Computed values

Au6AgGe (space group P4/mmm); r²SCAN; EFG tensor eigenvalue Vzz for Ag: 0.52 ×10²¹ V/m²; Ag quadrupolar asymmetry parameter ηQ: 0.00; EFG tensor eigenvalue Vzz for Ge: 1.47 ×10²¹ V/m²; Ge quadrupolar asymmetry parameter ηQ: 0.00; size of the Ge NMR quadrupolar coupling CQ: 6.96 MHz; frequency of the uppermost Ge NQR line: 1.16 MHz
Cr2CAs (space group P6_3/mmc); r²SCAN; EFG tensor eigenvalue Vzz for Cr: 0.48 ×10²¹ V/m²; Cr quadrupolar asymmetry parameter ηQ: 0.00; size of the Cr NMR quadrupolar coupling CQ: 1.74 MHz; frequency of the uppermost Cr NQR line: 0.871 MHz; EFG tensor eigenvalue Vzz for C: 0.32 ×10²¹ V/m²; C quadrupolar asymmetry parameter ηQ: 0.00
C5H5CdIN6O (space group P2_1/c); r2SCAN+rVV10; EFG tensor eigenvalue Vzz for Cd: -2.62 ×10²¹ V/m²; Cd quadrupolar asymmetry parameter ηQ: 0.21; EFG tensor eigenvalue Vzz for O: -12.8 ×10²¹ V/m²; O quadrupolar asymmetry parameter ηQ: 0.83; size of the O NMR quadrupolar coupling CQ: 7.94 MHz; frequency of the uppermost O NQR line: 2.16 MHz
Pt3ScCa2Ge4 (space group P-4m2); r²SCAN; EFG tensor eigenvalue Vzz for Ca: 1.35 ×10²¹ V/m²; Ca quadrupolar asymmetry parameter ηQ: 0.37; size of the Ca NMR quadrupolar coupling CQ: 1.33 MHz; frequency of the uppermost Ca NQR line: 0.281 MHz; EFG tensor eigenvalue Vzz for Sc: 0.91 ×10²¹ V/m²; Sc quadrupolar asymmetry parameter ηQ: 0.00
Ta6LaCs2O3Br15 (space group P-31c); r2SCAN+rVV10; EFG tensor eigenvalue Vzz for O: 1.77 ×10²¹ V/m²; O quadrupolar asymmetry parameter ηQ: 0.92; size of the O NMR quadrupolar coupling CQ: 1.10 MHz; frequency of the uppermost O NQR line: 0.294 MHz
Ba2PdCrO6 (space group P-3m1); r²SCAN; EFG tensor eigenvalue Vzz for Ba: 11.3 ×10²¹ V/m²; Ba quadrupolar asymmetry parameter ηQ: 0.00; size of the Ba NMR quadrupolar coupling CQ: 64.2 MHz; frequency of the uppermost Ba NQR line: 32.1 MHz; EFG tensor eigenvalue Vzz for Cr: 8.98 ×10²¹ V/m²; Cr quadrupolar asymmetry parameter ηQ: 0.00
CsUBr5 (space group C2/c); r2SCAN+U; EFG tensor eigenvalue Vzz for Cs: -2.78 ×10²¹ V/m²; Cs quadrupolar asymmetry parameter ηQ: 0.54; size of the Cs NMR quadrupolar coupling CQ: 0.230 MHz; frequency of the uppermost Cs NQR line: 0.048 MHz
RuAsPo (space group P2_1/c); r²SCAN; EFG tensor eigenvalue Vzz for Ru: 4.19 ×10²¹ V/m²; Ru quadrupolar asymmetry parameter ηQ: 0.79; size of the Ru NMR quadrupolar coupling CQ: 46.6 MHz; frequency of the uppermost Ru NQR line: 12.8 MHz; EFG tensor eigenvalue Vzz for As: -18.6 ×10²¹ V/m²; As quadrupolar asymmetry parameter ηQ: 0.88
MoNi14Al (space group P4/mmm); r²SCAN; EFG tensor eigenvalue Vzz for Mo: -0.95 ×10²¹ V/m²; Mo quadrupolar asymmetry parameter ηQ: 0.00; size of the Mo NMR quadrupolar coupling CQ: 0.508 MHz; frequency of the uppermost Mo NQR line: 0.152 MHz; EFG tensor eigenvalue Vzz for Al: -0.14 ×10²¹ V/m²; Al quadrupolar asymmetry parameter ηQ: 0.00
Rh2LaGeP (space group P4/nmm); r²SCAN; EFG tensor eigenvalue Vzz for La: 4.75 ×10²¹ V/m²; La quadrupolar asymmetry parameter ηQ: 0.00; size of the La NMR quadrupolar coupling CQ: 23.6 MHz; frequency of the uppermost La NQR line: 5.07 MHz; EFG tensor eigenvalue Vzz for Ge: -8.60 ×10²¹ V/m²; Ge quadrupolar asymmetry parameter ηQ: 0.00
IrCsTeO6 (space group Imma); r²SCAN; EFG tensor eigenvalue Vzz for Cs: 1.96 ×10²¹ V/m²; Cs quadrupolar asymmetry parameter ηQ: 0.76; size of the Cs NMR quadrupolar coupling CQ: 0.163 MHz; frequency of the uppermost Cs NQR line: 0.033 MHz; EFG tensor eigenvalue Vzz for Te: 12.0 ×10²¹ V/m²; Te quadrupolar asymmetry parameter ηQ: 0.59
La3AgAl3Sn2 (space group P-62m); r²SCAN; EFG tensor eigenvalue Vzz for La: 5.03 ×10²¹ V/m²; La quadrupolar asymmetry parameter ηQ: 0.63; size of the La NMR quadrupolar coupling CQ: 25.0 MHz; frequency of the uppermost La NQR line: 5.14 MHz; EFG tensor eigenvalue Vzz for Ag: -4.26 ×10²¹ V/m²; Ag quadrupolar asymmetry parameter ηQ: 0.00